Computed values

At the DFT-LDA level, polar orthorhombic (Pca21) Hf0.5Zr0.5O2 with Pb on 9.38% of the cation sites and compensating vacancies on 4.69% of the O sites (stress-free, one quasi-random Zr15Hf14Pb3O61 cell, single domain, axis 1 the long one and 3 along the polarization as counted from fluorite) (remark: not checked against measurements) shows a d33 piezoelectric coefficient of -3.8 pm/V, a d31 piezoelectric coefficient of -0.2 pm/V, a d32 piezoelectric coefficient of -6.1 pm/V, a d15 piezoelectric coefficient of -2.2 pm/V, a d24 piezoelectric coefficient of 9.0 pm/V and a d33,f (clamped film, along c) of -5.66 pm/V.
According to PBE0-D3(BJ), the gas-phase reaction W(OEt)6 → W(OH)(OEt)5 + C2H4 has a magnitude of the imaginary vibrational frequency at the first-order saddle point of 1434 cm⁻¹, an interatomic distance between carbon and hydrogen in the transition state, for the bond that breaks of 1.269 Å, an interatomic distance between oxygen and carbon in the transition state, for the bond that breaks of 2.111 Å and a forming O-H bond length in the transition state of 1.461 Å.
At the DD-r2SCAN level, a defect pair of the O self-interstitial and Hf-site W in HfZrO₄ (HZO) (space group Pc) (ordered phase of the alloy, minimum-energy defect configuration at each q) (remark: not checked against measurements) shows a relaxation volume at charge -1, Fermi level at the top of the valence band of 4.8 Å³ and a V_rel (q = -1, EF = CBM) of 2.6 Å³.
According to DFT (PBEsol), the band of the symmetric N-H stretch of weakly hydrogen-bonded NH2 bonded to Si (the higher in wavenumber of 2 such; 2 modes per cell) at the reacting site before the step N-H* + Hf(NEtMe)4 → N-Hf(NEtMe)3* + HNEtMe on low-cristobalite SiO₂(101) (NH₂ coverage: 4.9 nm⁻²) (cell area 1.6 nm²) (remark: not checked against measurements; one of several forms of this termination; rough, from few k-points) has an infrared intensity per cell, sum of the two in-plane polarizations of 650 km/mol.
At the DD-r2SCAN level, interstitial Ir in alpha-Al2O3 (space group R-3c) (net spin 0 μB at charge +3 and 1 μB at charge +2, in a metastable form at charge +3) (remark: the same atoms are lower as another defect; such values missed their lab check) shows a vertical emission energy for radiative capture of an electron by the defect in charge state +3 of 2.97 eV, an E_abs for electron photoemission to the conduction band from q = +2 (vertical) of 7.06 eV, a vertical emission energy for radiative hole capture at charge state +2 of 3.09 eV and a vertical excitation energy from the VBM to the defect level, initial charge state +3 of 7.18 eV.
At the optB88-vdW//rev-vdW-DF2 level, MoI₄ (molybdenum tetraiodide) (space group Cmc2₁) (remark: not checked against measurements; open d shells are described poorly without a U) shows a harmonic-phonon reaction free energy for formation from solid Mo and I2 gas (200 °C, 1 bar) of -0.227 eV per atom, a harmonic-phonon reaction free energy for formation from solid Mo and I2 gas (300 °C, 1 bar) of -0.164 eV per atom and a harmonic-phonon reaction free energy for formation from solid Mo and I2 gas (400 °C, 1 bar) of -0.102 eV per atom.
At the CCSD(T)//PBE0-D3(BJ) level, the gas-phase reaction Ta(OMe)5 → Ta(OMe)4 + OMe (remark: not checked against measurements) shows a BDE at 298 K of 440.3 kJ/mol.
According to r2SCAN meta-GGA, an O atom (bonded to 2 In and 2 Zn; 2.82 Å from the defect) at an O vacancy holding one H (charge -1; as H on metal; the missing O was bonded to 3 In and 1 Zn; nearest metals In at 1.7 Å, Zn at 2.0 Å, Zn at 2.2 Å, Zn at 2.7 Å and Zn at 3.0 Å) in non-crystalline In-Zn oxide of metal composition In:Zn = 1:3 (remark: not checked against measurements; a learned potential made the glass; it may ionize in a larger cell; metals trap two of the electrons, and in HSE06 such forms are almost never as stable as charge +1; without the cell's charged background, about 0.2 eV higher per unit of positive charge; with the core hole its sign may differ) has an O 1s binding energy shift in the initial-state approximation, relative to the O mean in the pristine film of 0.33 eV and an initial-state oxygen 1s core-electron binding energy minus that of the same atom without the defect of 0.18 eV.
At the rev-vdW-DF2 level, Ir(C₂H₅)F₅ on Al/Ir-terminated IrAl(110) shows a q_ads (Bader) of -1.63 e, a ΔΦ (after minus before adsorption) at one adsorbate per 1.02 nm² of 1.01 eV and a largest harmonic frequency of the adsorbed species of 3006 cm⁻¹.
According to LC-ωPBE-D3(BJ)/SMD//B3LYP-D4, the SiF₃-NHSi(OH)₃ + HF reaction in water (Si–N bond breaking, silicon nitride cluster model) (3 extra explicit H2O, [etchant] = 1 M, associative pathway) (remark: this method missed its lab check) has a ΔG of the reactant complex vs. separated reactants (25 °C) of 21.5 kJ/mol, a ΔG_TS1 referenced to the separate reactants (Si–F bond making and H transfer, T = 25 °C) of 29.7 kJ/mol, a relative free energy ΔG of the adduct IM1 at 25 °C (separated reactants taken as zero) of -5.0 kJ/mol, a relative Gibbs energy of TS2 (hydrogen transfer, 25 °C, separated reactants as zero) of 3.2 kJ/mol, a relative Gibbs energy of the adduct INT2 (25 °C, separated reactants as zero) of -23.7 kJ/mol and a TS3 free energy referenced to the free reactants (Si-O bond making, 25 °C) of -13.3 kJ/mol.
According to rev-vdW-DF2 on r2SCAN+rVV10 geometries, the reaction Si-O + H2 → Si-H + H-O of one molecule with one Si-O bond in porous OSG (SiCOH) with CH3/Si = 2/3 (Si₂₇C₁₈O₄₅H₅₄ cell) (a single 1.62 Å bond, picked for its low TS energy, between the attacked Si (bound to 3 O, 1 C) and the leaving O (bound to 2 Si, bond angle 136°)) (remark: not checked against measurements; the glass is a bond-switching model) has an energy of the molecular precursor state relative to the gas-phase molecule plus the empty glass of -0.11 eV.
According to harmonic transition-state theory on r2SCAN+rVV10//rev-vdW-DF2, decomposition of surface-bound SiHCH₃ to SiCH₃* and H* on Ru/Si-terminated CsCl-type RuSi (110) (remark: the same calculation in rev-vdW-DF2 missed its lab check on barriers) has a lg(k_fwd/s⁻¹) at 200 °C of 9.6, a lg(k_fwd/s⁻¹) at 300 °C of 10.3, a lg(k_fwd/s⁻¹) at 400 °C of 10.9 and a log10 of the site-normalized backward rate constant in s⁻¹ at unit coverages, 300 °C of 10.0.
According to ωB97M-V/SMD//B3LYP-D4, the aqueous cleavage of the Sn-O bond of Sn(OH)3-OGa(OH)2(H2O) (a cluster model of an oxide of In, Ga, Zn or Sn, such as IGZO or ITO) by F⁻ (3 further explicit waters, etchant at 1 mol/L, a path on which the metal first binds the new group) (remark: this method missed its lab check; includes the metal's uptake of water; the metal may hold too few waters; forms with a further bridge, which can be much lower, were left out) has an electronic energy of the reactant complex relative to the isolated reactants of -149.2 kJ/mol, an E_elec rel. to isolated reactants (TS1, Sn-F formation/H transfer) of -111.4 kJ/mol, an electronic energy, with respect to the isolated reactants, of the intermediate with the bond unbroken and a new group other than H2O bound to the metal centre of -171.1 kJ/mol, an electronic energy of the second transition state (Sn–O bond breaking) with respect to the isolated reactants of -125.2 kJ/mol and an electronic energy of the post-reactive complex measured from the reactants at infinite separation of -158.4 kJ/mol.
At the ωB97X-D3(BJ) level, gaseous SF3Br⁺ (doublet, cation of: bromotrifluorosulfur) shows a min. S-F distance (centre to ligand) of 1.511 Å, a longest centre–ligand distance r_max(S–F) of 1.521 Å, a S–Br separation of 3.016 Å, a min ∠Br-S-F of 84 °, a largest Br–S–F bond angle of 177 ° and a narrowest F–S–F angle of 98 °.
According to ωB97M-V/C-PCM//B3LYP-D4, the aqueous cleavage of the Si-Ge bond of SiH2F-GeH3 (a cluster model of SiGe) by F⁻ (3 further explicit waters, etchant at 1 mol/L, associative path) (remark: this method missed its lab check; in ωB97M-V/SMD it lies below a neighboring minimum, so is no barrier from that side) has a Gibbs energy at 25 °C of the second transition state, where the silicon–oxygen bond forms, referenced to infinitely separated reactants of 28.5 kJ/mol.
At the RPBE//rev-vdW-DF2 level, Ti(cyclo[CCHCHCHCHCH]) adsorbed on Al-terminated Al3Ti(110) (remark: the same calculation in rev-vdW-DF2 missed its lab check) shows a ΔEf (vs. Ti(s), CH₄(g), H₂(g)) of 7.19 eV.
At the HSE06 + one-dimensional multiphonon theory level, an interstitial H atom in monoclinic zirconia (space group P2₁/c) (spin magnetic moments of 1 and 0 μB in charge states 0 and -1, respectively, metastable in charge state 0) (remark: one charge is never the lowest (negative U); such values missed their lab check badly, and real capture can be far faster) shows a direct MPE electron capture cross section at 300 K (initial charge 0) of 2.2e-16 cm², a direct MPE electron capture cross section at 150 K (initial charge 0) of 1.5e-16 cm², a direct MPE electron capture cross section at 450 K (initial charge 0) of 3.3e-16 cm², a direct multiphonon electron capture coefficient at 300 K for the defect in charge state 0 of 1.5e-09 cm³/s and an activation energy of the electron capture cross-section near 300 K, charge state 0 of 0.02 eV.
At the PBEsol on r2SCAN+rVV10 geometries level, a short-circuited metal-insulator-metal stack (metal: Al(111), insulator: wurtzite ZnO(0001)) (8 cation planes thick, fcc Al strained to fit the film, single domain) (remark: the same calculation in r2SCAN+rVV10 missed its lab check; an electrode reconstructed; an interface reacted; sensitive to the k-mesh; carriers spilled into the film in r2SCAN+rVV10, so barriers and fields reflect a pinned band edge, not the interface; includes any change in the interface's bonding) shows an electron barrier with polarization pointing away from the electrode minus that with it pointing toward the electrode of -0.01 eV.
At the r2SCAN with semicore states level, an O atom (bonded to 1 Ga and 2 Zn at 1.80 to 1.96 Å) in a-In–Ga–Zn–O with cation ratio In:Ga:Zn = 1:1:2 (pristine, quenched model 2) (remark: such values missed their lab check; a learned potential made the glass; the sign means little, as η is near 1) shows a ¹⁷O C_Q of 4.42 MHz.
According to CCSD(T)//ωB97X-D3(BJ), RuF₂⁻ formation through loss of neutral NH₂ in DEA to gaseous RuF₂(NH₂) (remark: not checked against measurements; a ground state's spin is unsure) has a thermochemical threshold at 0 K of 0.05 eV.
At the LAK on r2SCAN geometries level, an O atom (bonded to 2 In, 1 Ga and 1 Zn; 3.92 Å from the defect) at interstitial H (charge -1; as a hydroxyl; nearest metals Zn at 2.3 Å, In at 2.5 Å, Zn at 2.5 Å, In at 2.6 Å and Ga at 2.7 Å) in a-In–Ga–Zn–O with cation ratio In:Ga:Zn = 2:1:2 (remark: such values missed their lab check; a learned potential made the glass; it may ionize in a larger cell; metals trap two of the electrons, and in HSE06 such forms are almost never as stable as charge +1; includes a lasting rearrangement of the glass) shows a ¹⁷O C_Q of -1.55 MHz.
According to a collision-limit estimate on PBE0-D3(BJ) with Lindemann falloff, the gas-phase reaction CH3C(CH2)NCCH2 → CH3CCH2 + CH2CN (remark: not checked against measurements) has a log10 of the upper limit to the rate constant in s⁻¹ at 300 °C in 100 Pa of N₂ of -5.8.
According to r2SCAN with spin–orbit coupling + Boltzmann transport with a constant mean free path, Heusler Ni2ZrGa (space group Fm-3m) (r2SCAN structure) (remark: not checked against measurements; the lattice has imaginary phonons at 295 K in one or more functionals) has a Δρ⊥/ρ0 (orbital, averaged over three axes, Bλ = 100 T·nm) of 1.3 %, a Δρ⊥/ρ0 (orbital, averaged over three axes, Bλ = 1000 T·nm) of 40 %, a longitudinal orbital MR (three-axis average, field × mean free path = 100 T nm) of 0.92 % and a longitudinal orbital MR (three-axis average, field × mean free path = 1000 T nm) of 16 %.
According to DFT-LDA, polar orthorhombic (Pca21) HfO2 with Sr on 3.12% of the cation sites and compensating vacancies on 1.56% of the O sites ((111) film at +3% biaxial strain, one quasi-random Hf31SrO63 cell, single domain, axis 1 the long one and 3 along the polarization as counted from fluorite) (remark: not checked against measurements) has a stiffness coefficient C44 of 71 GPa, a stiffness coefficient C55 of 53 GPa and a stiffness coefficient C66 of 89 GPa.